First-principles data

PBEsol + Boltzmann transport with a constant mean free path run on Cd2 Cs5 Tl11 (Amm2, orthorhombic), r2SCAN-optimized geometry with lattice parameters a < c < b (remark: the same calculation in r2SCAN missed its lab check; so anisotropic that a polycrystal's value can lie far from the mean) finished: Hall carrier density at 295 K from the absolute value of the average Hall coefficient = 0.177 ×10²² cm⁻³, Hall mobility μ_H at 295 K per nanometer of mean free path = 5.79 cm²/Vs
PBEsol + Boltzmann transport with a constant mean free path run on Pd1 Sr1 Tl2 (Cmcm, orthorhombic), r2SCAN-optimized geometry with lattice parameters a < c < b (remark: the same calculation in r2SCAN missed its lab check) finished: Hall carrier density at 295 K from the absolute value of the average Hall coefficient = 4.13 ×10²² cm⁻³, Hall mobility μ_H at 295 K per nanometer of mean free path = 0.966 cm²/Vs
HSE06 + Boltzmann transport with a constant mean free path run on B4 Rh5 (P63/mmc, hexagonal), r2SCAN-optimized geometry (remark: the same calculation in r2SCAN missed its lab check) finished: Hall carrier density at 295 K from the absolute value of the average Hall coefficient = 2.44 ×10²² cm⁻³, Hall mobility μ_H at 295 K per nanometer of mean free path = 1.62 cm²/Vs
LAK + Boltzmann transport with a constant mean free path run on MAX-phase Ti2GaN, r2SCAN-optimized geometry (remark: the same calculation in r2SCAN missed its lab check) finished: Hall carrier density at 295 K from the absolute value of the average Hall coefficient = 2.54 ×10²² cm⁻³, Hall mobility μ_H at 295 K per nanometer of mean free path = 1.68 cm²/Vs
r2SCAN+SOC + Boltzmann transport with a constant mean free path run on alpha-Ta5Si3, r2SCAN-optimized geometry (remark: the same calculation in r2SCAN missed its lab check) finished: Hall carrier density at 295 K from the absolute value of the average Hall coefficient = 1.31 ×10²² cm⁻³, Hall mobility μ_H at 295 K per nanometer of mean free path = 2.60 cm²/Vs
r2SCAN + Boltzmann transport with a constant mean free path run on Pt3Bi2Se2 (I213), r2SCAN structure (remark: this method missed its lab check; the bands' parts of the mean Hall coefficient nearly cancel, so unequal scattering could change even its sign) finished: Hall carrier density at 295 K from the absolute value of the average Hall coefficient = 3.13 ×10²² cm⁻³, Hall mobility μ_H at 295 K per nanometer of mean free path = 0.612 cm²/Vs
HSE06 + Boltzmann transport with a constant mean free path run on SrAu2Ge2 (I4/mmm), r2SCAN structure (remark: the same calculation in r2SCAN missed its lab check) finished: Hall carrier density at 295 K from the absolute value of the average Hall coefficient = 11.1 ×10²² cm⁻³, Hall mobility μ_H at 295 K per nanometer of mean free path = 0.387 cm²/Vs
r2SCAN + Boltzmann transport with a constant mean free path run on La1 Ni4 Si1 (Cmmm, orthorhombic), at the r2SCAN equilibrium geometry, lattice constants ordered c < a < b (remark: this method missed its lab check) finished: Hall carrier density at 295 K from the absolute value of the average Hall coefficient = 5.74 ×10²² cm⁻³, Hall mobility μ_H at 295 K per nanometer of mean free path = 0.879 cm²/Vs
HSE06 + Boltzmann transport with a constant mean free path run on parkerite-type Ni3Bi2S2, r²SCAN geometry, cell setting with c < b < a (remark: the same calculation in r2SCAN missed its lab check) finished: Hall carrier density at 295 K from the absolute value of the average Hall coefficient = 4.07 ×10²² cm⁻³, Hall mobility μ_H at 295 K per nanometer of mean free path = 0.717 cm²/Vs
HSE06 + Boltzmann transport with a constant mean free path run on Ba3 Ge2 N2 (P21/m, monoclinic), r2SCAN-optimized geometry with lattice parameters b < a < c (remark: the same calculation in r2SCAN missed its lab check; without dispersion, so weakly bound layers or chains may lie too far apart; so anisotropic that a polycrystal's value can lie far from the mean; numerically unsure, as it hardly conducts in one direction) finished: Hall carrier density at 295 K from the absolute value of the average Hall coefficient = 1.43 ×10²² cm⁻³
r2SCAN+SOC + Boltzmann transport with a constant mean free path run on Ca1 Pb1 Pd1 (Pnma, orthorhombic), r2SCAN-optimized geometry with lattice parameters b < a < c (remark: the same calculation in r2SCAN missed its lab check) finished: Hall carrier density at 295 K from the absolute value of the average Hall coefficient = 5.74 ×10²² cm⁻³, Hall mobility μ_H at 295 K per nanometer of mean free path = 0.491 cm²/Vs
r2SCAN + Boltzmann transport with a constant mean free path run on Hf5NiSn3 (P63/mcm), r2SCAN structure (remark: this method missed its lab check; the bands' parts of the mean Hall coefficient nearly cancel, so unequal scattering could change even its sign; so anisotropic that a polycrystal's value can lie far from the mean) finished: Hall carrier density at 295 K from the absolute value of the average Hall coefficient = 11.3 ×10²² cm⁻³, Hall mobility μ_H at 295 K per nanometer of mean free path = 0.327 cm²/Vs
r2SCAN + Boltzmann transport with a constant mean free path run on Bi2 Cu1 Zr6 (P-62m, hexagonal), r2SCAN-optimized geometry (remark: this method missed its lab check; so anisotropic that a polycrystal's value can lie far from the mean) finished: Hall carrier density at 295 K from the absolute value of the average Hall coefficient = 0.596 ×10²² cm⁻³, Hall mobility μ_H at 295 K per nanometer of mean free path = 5.38 cm²/Vs
LAK + Boltzmann transport with a constant mean free path run on WC-type ZrTe, r2SCAN-optimized geometry (remark: the same calculation in r2SCAN missed its lab check; its Fermi surface is small, so slight doping could change this greatly) finished: Hall carrier density at 295 K from the absolute value of the average Hall coefficient = 0.0611 ×10²² cm⁻³, Hall mobility μ_H at 295 K per nanometer of mean free path = 6.48 cm²/Vs
r2SCAN+SOC + Boltzmann transport with a constant mean free path run on Ni2CuSb (Fm-3m), r2SCAN structure (remark: the same calculation in r2SCAN missed its lab check; the lattice has imaginary phonons at 295 K in one or more functionals) finished: Hall carrier density at 295 K from the absolute value of the average Hall coefficient = 11.1 ×10²² cm⁻³, Hall mobility μ_H at 295 K per nanometer of mean free path = 0.738 cm²/Vs
PBEsol + Boltzmann transport with a constant mean free path run on Ga1 Nb5 Sn2 (I4/mcm, tetragonal), r2SCAN-optimized geometry (remark: the same calculation in r2SCAN missed its lab check) finished: Hall carrier density at 295 K from the absolute value of the average Hall coefficient = 3.19 ×10²² cm⁻³, Hall mobility μ_H at 295 K per nanometer of mean free path = 0.900 cm²/Vs
r2SCAN + Boltzmann transport with a constant mean free path run on In4 Sr1 (I4/mmm, tetragonal), r2SCAN-optimized geometry (remark: this method missed its lab check; the bands' parts of the mean Hall coefficient nearly cancel, so unequal scattering could change even its sign; so anisotropic that a polycrystal's value can lie far from the mean) finished: Hall carrier density at 295 K from the absolute value of the average Hall coefficient = 0.710 ×10²² cm⁻³, Hall mobility μ_H at 295 K per nanometer of mean free path = 3.04 cm²/Vs
r2SCAN+SOC + Boltzmann transport with a constant mean free path run on In3 Rh2 Ti3 (P-62m, hexagonal), r2SCAN-optimized geometry (remark: the same calculation in r2SCAN missed its lab check; so anisotropic that a polycrystal's value can lie far from the mean) finished: Hall carrier density at 295 K from the absolute value of the average Hall coefficient = 0.643 ×10²² cm⁻³, Hall mobility μ_H at 295 K per nanometer of mean free path = 3.47 cm²/Vs
r2SCAN+SOC + Boltzmann transport with a constant mean free path run on Ba5Al5Sn (P-6m2), r2SCAN structure (remark: the same calculation in r2SCAN missed its lab check) finished: Hall carrier density at 295 K from the absolute value of the average Hall coefficient = 1.06 ×10²² cm⁻³, Hall mobility μ_H at 295 K per nanometer of mean free path = 1.24 cm²/Vs
PBEsol + Boltzmann transport with a constant mean free path run on Ti2CdC MAX phase, r2SCAN-optimized geometry (remark: the same calculation in r2SCAN missed its lab check; so anisotropic that a polycrystal's value can lie far from the mean) finished: Hall carrier density at 295 K from the absolute value of the average Hall coefficient = 1.86 ×10²² cm⁻³, Hall mobility μ_H at 295 K per nanometer of mean free path = 2.41 cm²/Vs
r2SCAN+SOC + Boltzmann transport with a constant mean free path run on CaIr2B2 (Fddd), r2SCAN structure, axes a < b < c (remark: the same calculation in r2SCAN missed its lab check; the mean Hall coefficient's sign depends on the scattering that is assumed; so anisotropic that a polycrystal's value can lie far from the mean) finished: Hall carrier density at 295 K from the absolute value of the average Hall coefficient = 0.925 ×10²² cm⁻³, Hall mobility μ_H at 295 K per nanometer of mean free path = 1.61 cm²/Vs
r2SCAN + Boltzmann transport with a constant mean free path run on YMgCu4 (F-43m), r2SCAN structure (remark: this method missed its lab check) finished: Hall carrier density at 295 K from the absolute value of the average Hall coefficient = 8.07 ×10²² cm⁻³, Hall mobility μ_H at 295 K per nanometer of mean free path = 0.587 cm²/Vs
HSE06 + Boltzmann transport with a constant mean free path run on La1 Re2 Si2 (Imma, orthorhombic), crystal structure from r²SCAN, cell edges a, b, c in order of increasing length (remark: the same calculation in r2SCAN missed its lab check; so anisotropic that a polycrystal's value can lie far from the mean) finished: Hall carrier density at 295 K from the absolute value of the average Hall coefficient = 3.47 ×10²² cm⁻³, Hall mobility μ_H at 295 K per nanometer of mean free path = 0.534 cm²/Vs
PBEsol + Boltzmann transport with a constant mean free path run on La1 Ru1 Si2 (P21/m, monoclinic), r2SCAN-optimized geometry with lattice parameters b < a < c (remark: the same calculation in r2SCAN missed its lab check) finished: Hall carrier density at 295 K from the absolute value of the average Hall coefficient = 3.66 ×10²² cm⁻³, Hall mobility μ_H at 295 K per nanometer of mean free path = 0.836 cm²/Vs
LAK + Boltzmann transport with a constant mean free path run on La5Ru3Al2 (I213), r2SCAN structure (remark: the same calculation in r2SCAN missed its lab check) finished: Hall carrier density at 295 K from the absolute value of the average Hall coefficient = 3.28 ×10²² cm⁻³, Hall mobility μ_H at 295 K per nanometer of mean free path = 0.620 cm²/Vs
r2SCAN + Boltzmann transport with a constant mean free path run on Au1 La2 (Pnma, orthorhombic), r2SCAN-optimized geometry with lattice parameters b < a < c (remark: this method missed its lab check; so anisotropic that a polycrystal's value can lie far from the mean) finished: Hall carrier density at 295 K from the absolute value of the average Hall coefficient = 2.76 ×10²² cm⁻³, Hall mobility μ_H at 295 K per nanometer of mean free path = 1.09 cm²/Vs
r2SCAN+SOC + Boltzmann transport with a constant mean free path run on Cu1 Se2 (Pa-3, cubic), r2SCAN-optimized geometry (remark: the same calculation in r2SCAN missed its lab check) finished: Hall carrier density at 295 K from the absolute value of the average Hall coefficient = 3.03 ×10²² cm⁻³, Hall mobility μ_H at 295 K per nanometer of mean free path = 1.33 cm²/Vs
PBEsol + Boltzmann transport with a constant mean free path run on beta-LiSn (I41/amd), r2SCAN structure (remark: the same calculation in r2SCAN missed its lab check) finished: Hall carrier density at 295 K from the absolute value of the average Hall coefficient = 1.06 ×10²² cm⁻³, Hall mobility μ_H at 295 K per nanometer of mean free path = 2.93 cm²/Vs
PBEsol + Boltzmann transport with a constant mean free path run on Ba1 Hg1 (Pm-3m, cubic), r2SCAN-optimized geometry (remark: the same calculation in r2SCAN missed its lab check; the mean Hall coefficient's sign depends on the scattering that is assumed) finished: Hall carrier density at 295 K from the absolute value of the average Hall coefficient = 3.30 ×10²² cm⁻³, Hall mobility μ_H at 295 K per nanometer of mean free path = 1.28 cm²/Vs
HSE06 + Boltzmann transport with a constant mean free path run on Ni3 Si4 Zr2 (Cmce, orthorhombic), r2SCAN-optimized geometry with lattice parameters a < c < b (remark: the same calculation in r2SCAN missed its lab check; so anisotropic that a polycrystal's value can lie far from the mean) finished: Hall carrier density at 295 K from the absolute value of the average Hall coefficient = 1.59 ×10²² cm⁻³, Hall mobility μ_H at 295 K per nanometer of mean free path = 1.91 cm²/Vs
r2SCAN + Boltzmann transport with a constant mean free path run on β-Ta2H (C222, orthorhombic), crystal structure from r²SCAN, cell edges a, b, c in order of increasing length (remark: this method missed its lab check) finished: Hall carrier density at 295 K from the absolute value of the average Hall coefficient = 3.56 ×10²² cm⁻³, Hall mobility μ_H at 295 K per nanometer of mean free path = 1.93 cm²/Vs
r2SCAN+SOC + Boltzmann transport with a constant mean free path run on Pt2ZrIn (Fm-3m), r2SCAN structure (remark: the same calculation in r2SCAN missed its lab check; the lattice has imaginary phonons at 295 K in one or more functionals) finished: Hall carrier density at 295 K from the absolute value of the average Hall coefficient = 82.1 ×10²² cm⁻³, Hall mobility μ_H at 295 K per nanometer of mean free path = 0.0739 cm²/Vs